DFT results

With rev-vdW-DF2//r2SCAN+rVV10, we obtain for the removal of one surface atom as ZrCl3(g) on Cl-adsorbed ZrN(100) (θ = 14.3 Cl/nm², initially adsorbate-free surface) (0.84 nm² cell) (remark: not checked against measurements; a rebuilt layer, which a real surface needn't reach; an upper bound; its electronic state is in doubt; the slab may be too thin; this coverage is unstable against its neighbours, or a lower structure was missed) a removal energy (at the easiest site found, with any ligands taken from the surface) of 2.76 eV.

With RPBE//r2SCAN+rVV10, we obtain for the removal of one surface atom as IrCl3(g) on initially bare Ir(100), after adsorbing 20.4 Cl per nm² (1.18 nm² cell) (remark: not checked against measurements; a rebuilt layer, which a real surface needn't reach; an upper bound; r2SCAN+rVV10's magnetism here may be an artefact) a removal energy (at the easiest site found, with any ligands taken from the surface) of 0.15 eV.

With RPBE//r2SCAN+rVV10, we obtain for the removal of one surface atom as ZrCl4(g) on rearranged form of bare monoclinic ZrO2(001), after replacing 2.8 O per nm² by 2 Cl each (1.07 nm² cell) (remark: not checked against measurements; a rebuilt layer, which a real surface needn't reach; an upper bound) a removal energy (at the easiest site found, with any ligands taken from the surface) of 1.70 eV.

With r2SCAN+rVV10, we obtain for the removal of one surface atom as SiI3(g) on initially clean Si(100)-p(2×2) with buckled dimers after adsorption of 10.2 I atoms per nm² (1.18 nm² cell) (remark: not checked against measurements; a rebuilt layer, which a real surface needn't reach; an upper bound) a removal energy (at the easiest site found, with any ligands taken from the surface) of 1.91 eV.

Calculations on the removal of one surface atom as NbI3(g) on I-covered Nb(110) at a coverage of 13.0 I atoms/nm², starting from the clean surface (0.92 nm² cell) with RPBE//r2SCAN+rVV10 (remark: not checked against measurements; a rebuilt layer, which a real surface needn't reach; an upper bound) yield a removal energy (at the easiest site found, with any ligands taken from the surface) of 0.73 eV.

Calculations on the removal of one surface atom as GeH3(g) on Ge(111) with a full top-site H termination (one H per top Ge atom) after adsorbing 6.4 H per nm² (1.25 nm² cell) with RPBE//r2SCAN+rVV10 (remark: not checked against measurements; a rebuilt layer, which a real surface needn't reach; an upper bound) yield a removal energy (at the easiest site found, with any ligands taken from the surface) of 2.25 eV.

Calculations on the removal of one surface atom as Ta(g) on initially bare cubic TaN(100), after replacing 5.2 N per nm² by 3 F each (0.77 nm² cell) with rev-vdW-DF2//r2SCAN+rVV10 (remark: not checked against measurements; a rebuilt layer, which a real surface needn't reach; an upper bound; r2SCAN+rVV10's magnetism here may be an artefact; the slab may be too thin; the starting surface has a lower form) yield a removal energy (at the easiest site found, with any ligands taken from the surface) of 8.92 eV.

With r2SCAN+rVV10, we obtain for the removal of one surface atom as Si(g) on 4H-SiC(000-1) slab whose top C atoms each carry one H, after adsorbing 6.1 O per nm² (0.98 nm² cell) (remark: not checked against measurements; a rebuilt layer, which a real surface needn't reach; an upper bound; on the hexagonally stacked one of this polytype's two terraces; this coverage is unstable against its neighbours, or a lower structure was missed) a removal energy (at the easiest site found, with any ligands taken from the surface) of 9.97 eV.

Calculations on the removal of one surface atom as Ti(g) on N-covered (3.8 per nm²) rearranged C54-TiSi2(001), starting from the bare surface (1.57 nm² cell) with r2SCAN+rVV10 (remark: not checked against measurements; a rebuilt layer, which a real surface needn't reach; an upper bound) yield a removal energy (at the easiest site found, with any ligands taken from the surface) of 7.73 eV.

Calculations on the removal of one surface atom as MoBr2(g) on Br-covered Mo(100) at a coverage of 15.2 Br atoms/nm², starting from the clean surface (0.79 nm² cell) with rev-vdW-DF2//r2SCAN+rVV10 (remark: not checked against measurements; a rebuilt layer, which a real surface needn't reach; an upper bound; r2SCAN+rVV10's magnetism here may be an artefact) yield a removal energy (at the easiest site found, with any ligands taken from the surface) of 4.34 eV.

With RPBE//r2SCAN+rVV10, we obtain for the removal of one surface atom as GaF3(g) on GaN(10-10), with one NH2 on each top Ga and one H on each top N, after replacing 6.1 NH2 per nm² by F (0.99 nm² cell) (remark: not checked against measurements; an upper bound) a removal energy (at the easiest site found, with any ligands taken from the surface) of 5.40 eV.

Calculations on the removal of one surface atom as PdF2(g) on F-covered Pd(111) at a coverage of 30.5 F atoms/nm², starting from the clean surface (0.79 nm² cell) with rev-vdW-DF2//r2SCAN+rVV10 (remark: not checked against measurements; a rebuilt layer, which a real surface needn't reach; an upper bound; its electronic state is in doubt) yield a removal energy (at the easiest site found, with any ligands taken from the surface) of 3.23 eV.

With rev-vdW-DF2//r2SCAN+rVV10, we obtain for the removal of one surface atom as CF4(g) on initially bare diamond(100), with symmetric dimers (2×1), after adsorbing 11.9 HF per nm² (1.01 nm² cell) (remark: not checked against measurements; an upper bound; r2SCAN+rVV10's magnetism here may be an artefact) a removal energy (at the easiest site found, with any ligands taken from the surface) of 6.32 eV.

Calculations on the removal of one surface atom as AuCl2(g) on Cl-covered Au(100) at a coverage of 17.8 Cl atoms/nm², starting from the clean surface (1.34 nm² cell) with rev-vdW-DF2//r2SCAN+rVV10 (remark: not checked against measurements; a lower structure may exist; a rebuilt layer, which a real surface needn't reach; an upper bound) yield a removal energy (at the easiest site found, with any ligands taken from the surface) of 1.46 eV.

With RPBE//r2SCAN+rVV10, we obtain for the removal of one surface atom as In(g) on N-adsorbed InP(110) (θ = 4.1 N/nm², initially adsorbate-free surface) (1.47 nm² cell) (remark: not checked against measurements; a rebuilt layer, which a real surface needn't reach; an upper bound) a removal energy (at the easiest site found, with any ligands taken from the surface) of 3.00 eV.

Calculations on the removal of one surface atom as Cu(g) on S-covered Cu(100) at a coverage of 11.8 S atoms/nm², starting from the clean surface (1.01 nm² cell) with rev-vdW-DF2//r2SCAN+rVV10 (remark: not checked against measurements; a rebuilt layer, which a real surface needn't reach; an upper bound) yield a removal energy (at the easiest site found, with any ligands taken from the surface) of 3.84 eV.

Calculations on the removal of one surface atom as TiBr4(g) on initially bare anatase TiO2(001), after adsorbing 5.5 HBr per nm² (1.28 nm² cell) with HSE06//r2SCAN+rVV10 (remark: not checked against measurements; a rebuilt layer, which a real surface needn't reach; an upper bound; the starting surface has a lower form) yield a removal energy (at the easiest site found, with any ligands taken from the surface) of 1.94 eV.

Calculations on the removal of one surface atom as WF(g) on initially bare W(100), after adsorbing 1.3 F per nm² (0.80 nm² cell) with RPBE//r2SCAN+rVV10 (remark: not checked against measurements; an upper bound; r2SCAN+rVV10's magnetism here may be an artefact) yield a removal energy (at the easiest site found, with any ligands taken from the surface) of 7.90 eV.

Calculations on the removal of one surface atom as SiCl4(g) on rearranged form of bare β-Si3N4(0001), after adsorbing 9.3 Cl per nm² (1.50 nm² cell) with HSE06//r2SCAN+rVV10 (remark: not checked against measurements; a rebuilt layer, which a real surface needn't reach; an upper bound) yield a removal energy (at the easiest site found, with any ligands taken from the surface) of 0.75 eV.

Calculations on the removal of one surface atom as TiS(g) on S-adsorbed TiN(100) (θ = 2.8 S/nm², initially adsorbate-free surface) (0.71 nm² cell) with RPBE//r2SCAN+rVV10 (remark: not checked against measurements; a rebuilt layer, which a real surface needn't reach; an upper bound) yield a removal energy (at the easiest site found, with any ligands taken from the surface) of 6.06 eV.

Calculations on the removal of one surface atom as NH3(g) on H-adsorbed NbN(100) (θ = 15.5 H/nm², initially adsorbate-free surface) (0.78 nm² cell) with rev-vdW-DF2//r2SCAN+rVV10 (remark: not checked against measurements; a rebuilt layer, which a real surface needn't reach; an upper bound) yield a removal energy (at the easiest site found, with any ligands taken from the surface) of 1.43 eV.